Calculated properties

| Formula | Symmetry | Case | Method | net spin moment [μ_B/atom] |
|---|---|---|---|---|
| Zr<sub>6</sub>Cr<sub>3</sub>Ir<sub>2</sub>Au intermetallic | No. 65 | - | hybrid DFT (HSE06) | 0.36 |
| MnAl<sub>2</sub>S<sub>2</sub>Se<sub>2</sub> | No. 1 | - | r2SCAN+rVV10 | 0.71 |
| InNiF<sub>6</sub> (indium nickel fluoride) | No. 148 | +3% uniaxial deformation along [0001] | r2SCAN+rVV10 | 0.38 |
| Cu4MnSe4 | I-42m | - | N12 | 0.33 |